DFT results

Calculations on spinel HgIn2S4 with DFT (r2SCAN) yield a quadrupole asymmetry parameter for sulfur of 0.00, a S NQCC (absolute value) of 7.78 MHz and a position of the highest-frequency peak in the sulfur NQR spectrum of 3.89 MHz. With DFT (r2SCAN), we obtain for RbLi4Ag3F12 in Im-3 a quadrupole asymmetry parameter for silver of 0.04, a principal EFG component V_zz at the F site of 12.9 ×10²¹ V/m² and a quadrupole asymmetry parameter for fluorine of 0.21. With DFT (r2SCAN), we obtain for HfTiCu in I4mm a quadrupole asymmetry parameter for copper of 0.00, a Cu NQCC (absolute value) of 22.4 MHz and a position of the highest-frequency peak in the copper NQR spectrum of 11.2 MHz. Calculations on NaLaPo2 in R-3m with r2SCAN+rVV10 yield a quadrupole asymmetry parameter for polonium of 0.00.